The recoil ejection of SiBr from the surface of Br-substituted H:Si(100)-(2×1) (6.8 Br/nm² replacing H, originally one H per dimer atom) (1.18 nm² cell, 0 K, one simulation of a 16.44 eV kick along the outward normal to the whole SiBr unit, which is anchored by 3 Si-Si bonds and whose Si sits 2.10 Å below the top atom) was studied in r2SCAN molecular dynamics, where its kinetic energy of the SiBr along the normal (at 9.62 fs) equals 15.48 eV, its kinetic energy of the SiBr along the normal (at 19.75 fs) equals 13.36 eV, its kinetic energy of the SiBr along the normal (at 30.22 fs) equals 11.11 eV, its kinetic energy of the SiBr along the normal (at 43.05 fs) equals 9.71 eV, its kinetic energy of the SiBr along the normal (at 54.62 fs) equals 8.86 eV and its kinetic energy of the SiBr along the normal (at 66.84 fs) equals 8.04 eV.